Calculated properties

* antifluorite K₂OsBr₆, uniaxially strained by +2% along [111]: PBEsol net moment 0.2 μB/atom
* Fe5Al3 (Cmmm): HSE06 (remark: doubtful: the cells may be in different spin or electronic states, so their differences needn't come from the stated change) net moment 1.6 μB/atom
* Fe-Mo compound Fe₃Mo (#223): MS-B86bl (remark: doubtful) net moment 1.4 μB/atom
* molybdenum vanadium sulfide Mo₃VS₈ (#187), +1.5% (0001) biaxial strain: rev-vdW-DF2 net moment 0.1 μB/atom